crystal & symmetry & system & theory & result \\
\hline
Nb4ZnAlC2 & P-6m2 & - & HISS & DOS within ~0.4 eV of E$_{F}$ 0.347 states/eV per atom \\
AlB2-type CrB$_{2}$ & - & $\mathrm{Al_{Cr}}$, 25% Al-doped & r2SCAN & DOS within ~0.4 eV of E$_{F}$ 0.278 states/eV per atom; spin polarisation in the vicinity of the Fermi level 36.02 %; net spin magnetization integrated over the cell 5.811 μB; largest atomic spin magnetic moment 2.043 μB \\
Pd$_{3}$In & Pm-3m, no. 221 & $\mathrm{Li_{In}}$, on 1 of 8 sublattice sites & BEEF-vdW & DOS within ~0.4 eV of E$_{F}$ 0.781 states/eV per atom \\
Y$_{10}$In$_{3}$Sn$_{3}$ & P-62m, no. 189 & neutral $\mathrm{V_{In}}$, cell size N$_{atoms}$ = 32 & MS1 & DOS within ~0.4 eV of E$_{F}$ 0.776 states/eV per atom \\
NbCo3 & R-3m & - & PBEsol & DOS within ~0.4 eV of E$_{F}$ 1.092 states/eV per atom; G$_{VRH}$ 136.5 GPa; Hill-averaged Young's modulus 349.3 GPa; C$_{11}$ 454.1 GPa; C$_{12}$ 177.2 GPa; C$_{13}$ 154.8 GPa \\
Sc$_{4}$RuAg & P4/mmm, no. 123 & - & LDA & DOS within ~0.4 eV of E$_{F}$ 1.261 states/eV per atom \\
Pd3NiGe4 & Pm & Sn substituting for Ge (next to 2 Ge, 2 Ni and 4 Pd), 1 in 16 & r2SCAN+SOC & DOS within ~0.4 eV of E$_{F}$ 0.287 states/eV per atom \\
zeta′-Ag$_{2}$Ga & - & - & HSE12s & DOS within ~0.4 eV of E$_{F}$ 0.286 states/eV per atom \\